compound  theory  remark  result
the reaction cyclo[C(CH3)CH2CH2CH2CH2]* → cyclo[C(CH3)CH2CH2CH2CH]* + H* on Ru(0001)  harmonic transition-state theory on rev-vdW-DF2  this method missed its lab check on barriers  log10(k<sub>1</sub>/s⁻¹), forward step, T = 200 °C 10.8; log10(k<sub>1</sub>/s⁻¹), forward step, T = 300 °C 11.3; log10(k<sub>1</sub>/s⁻¹), forward step, T = 400 °C 11.7; log10 of the reverse rate coefficient in s⁻¹ per surface site at 300 °C, for unit coverages of the reacting species 3.8
breakdown of CHCC(O)CHCCC already adsorbed on iridium (211) into CHCC(O)CHC* and C2*  harmonic transition-state theory on optB88-vdW//rev-vdW-DF2  the same calculation in rev-vdW-DF2 missed its lab check on barriers  log10(k<sub>1</sub>/s⁻¹), forward step, T = 200 °C 1.2; log10(k<sub>1</sub>/s⁻¹), forward step, T = 300 °C 3.3; log10(k<sub>1</sub>/s⁻¹), forward step, T = 400 °C 4.8; log10 of the reverse rate coefficient in s⁻¹ per surface site at 300 °C, for unit coverages of the reacting species -2.2
cyclo[CH<sub>2</sub>CH<sub>2</sub>CH<sub>2</sub>CH<sub>2</sub>CH<sub>2</sub>]* + * → cyclo[CH<sub>2</sub>CH<sub>2</sub>CH<sub>2</sub>CH<sub>2</sub>CH]* + H* over Mo(321)  harmonic transition-state theory on optB88-vdW//rev-vdW-DF2  the same calculation in rev-vdW-DF2 missed its lab check on barriers  log10(k<sub>1</sub>/s⁻¹), forward step, T = 200 °C 9.6; log10(k<sub>1</sub>/s⁻¹), forward step, T = 300 °C 10.1; log10(k<sub>1</sub>/s⁻¹), forward step, T = 400 °C 10.5; log10 of the reverse rate coefficient in s⁻¹ per surface site at 300 °C, for unit coverages of the reacting species 0.6; log10 of the reactive sticking probability at 300 °C -1.1
*CH<sub>2</sub>N → *HCN + *H over Rh(111)  harmonic transition-state theory on rev-vdW-DF2  this method missed its lab check on barriers  log10(k<sub>1</sub>/s⁻¹), forward step, T = 200 °C 5.4; log10(k<sub>1</sub>/s⁻¹), forward step, T = 300 °C 6.8; log10(k<sub>1</sub>/s⁻¹), forward step, T = 400 °C 7.8; log10 of the reverse rate coefficient in s⁻¹ per surface site at 300 °C, for unit coverages of the reacting species 6.5